HSE06@PBE predicts that a sheet of GeS (+1.6% uniaxial strain in its plane, at right angles to a shortest lattice vector) has an IP of 4.9 eV. r2SCAN meta-GGA predicts that a 2D sheet of S2 Zr1 (uniaxial Δa/a0 = +1.5% at fixed transverse dimensions, with a the shortest lattice vector) has an IP of 6.8 eV. DFT-LDA gives a 2D sheet of Ge1 S4 Sb2 (uniaxially strained in-plane by -2.4%, normal to a shortest lattice vector) (remark: doubtful) an IP of 5.2 eV. rSCAN predicts that a 2D sheet of Sb4 Se3 Te3 (+3% equibiaxial in-plane strain) has an IP of 5.5 eV. TPSS predicts that a 2D sheet of Bi1 P1 S3 has an IP of 5.6 eV. r2SCAN meta-GGA predicts that a 2D sheet of Ga1 In3 S1 Se3 (+2.4% equibiaxial in-plane strain) (remark: doubtful) has an IP of 6.1 eV. GGA-PBE predicts that a 2D sheet of O5 V2 (uniaxial ε = +2.4% along the shortest lattice translation) has an IP of 8.8 eV. HSE06 hybrid DFT gives a sheet of SnSb2Te4 (+2.4% biaxial strain in its plane) an IP of 5.4 eV. GGA-PBE gives a 2D sheet of Cd1 H4 Mg1 O4 an IP of 4.1 eV. r2SCAN meta-GGA predicts that a 2D sheet of Al1 As2 B1 has an IP of 5.3 eV. GGA-PBEsol gives a sheet of NbSeI2 an IP of 5.2 eV. GGA-PBE gives a 2D sheet of Mo1 S3 Se3 W2 (remark: doubtful) an IP of 5.9 eV. GGA-PBEsol predicts that a sheet of ZnSnO2 has an IP of 5.1 eV. HSE03 predicts that a 2D sheet of Ge1 S1 Se1 (remark: doubtful) has an IP of 6.3 eV. PBE0@PBE predicts that a 2D sheet of S2 W1 has an IP of 6.3 eV. LDA+SOC predicts that a 2D sheet of Hf1 S1 Se1 has an IP of 5.7 eV. GGA-PBE predicts that a 2D sheet of Mo1 S1 Se1 (remark: doubtful) has an IP of 6.0 eV. RPBE predicts that a 2D sheet of Ga1 Ge2 S5 Sb1 (remark: doubtful) has an IP of 5.4 eV. PW91 predicts that a 2D sheet of O2 Pt1 (-1.6% equibiaxial in-plane strain) has an IP of 7.3 eV. GGA-PBEsol gives a 2D sheet of In1 Sb1 Se1 Te2 (remark: doubtful) an IP of 4.8 eV. DFT-LDA predicts that a 2D sheet of Bi1 Sb1 Se3 (remark: doubtful) has an IP of 5.8 eV. HSE06@PBE predicts that a 2D sheet of S3 Se1 W2 (remark: doubtful) has an IP of 5.5 eV. GGA-PBEsol gives a 2D sheet of Pt1 S1 Se1 (remark: doubtful) an IP of 6.3 eV. r2SCAN meta-GGA gives a sheet of KBiCl4 (on the lattice of AgBiCl4) an IP of 7.8 eV.